Simulation summary

| formula | symmetry | system | theory | remark | result |
|---|---|---|---|---|---|
| monoclinic AuAlV2O7 | C2, monoclinic | W substitutional on vanadium, 1 out of 6 | DFT (PBE) | - | total magnetization of the cell 0.999 μ_B; largest local spin magnetic moment μ_spin 0.371 μ_B |
| tetragonal Au3Cu (110) surface | P4/mmm, tetragonal | 4.1 Å thin film | DFT (PBEsol) | - | electron work function 5.33 eV |
| monoclinic As2Sb2Se3Te3 | Cm, monoclinic | 2D form, layer number N = 1 | PBE+D3(BJ) | - | energy of cleavage 0.63 J/m² |
| γ-InSe | R3m, rhombohedral | 2D form, 2-layer slab | DFT-LDA | - | CBM effective mass 0.15 m0 |
| GaAl2InO6 | R3 | - | DFT (PBEsol) | doubtful | harmonic average of the effective mass of holes over crystal directions 1.853 m0 |
| orthorhombic W2MoSi6 (001) surface | C222, orthorhombic | 6.6 Å thin film | DFT (PBE) | - | electron work function 4.34 eV |
| tetragonal PdZnAl4 (100) surface | I422, tetragonal | 6.2 Å thin film | DFT (PBE) | - | surface energy per unit area 1.01 J/m² |
| Ni2GeSi | Pmn21 | (100) surface, 5.0 Å film | DFT (PBEsol) | - | surface energy per unit area 1.85 J/m² |
| HfTiO4 | I-4m2 | (100) surface, 3.9 Å film | HSE03 | - | electron affinity χ 3.03 eV |
| WMoGe2Si2 | Cmmm | (010) surface, 4.0 Å film | PET-OMAD-S (machine-learned potential) | - | surface energy per unit area 1.96 J/m² |
| SnGeS2Se2 | - | sheet | RPBE+D3 | doubtful: the cell and its end members may not have kept one structure | E_mix (reference: SnSSe and GeSSe sheets of the same type) 18.46 meV per atom |
| face-centered cubic Co (111) surface | - | 8.1 Å thin film | DFT-LDA | - | density of states within about 0.2 eV of the Fermi energy 0.892 states/eV per atom; near-E_F spin polarization -63.12 %; largest local spin magnetic moment μ_spin 1.728 μ_B |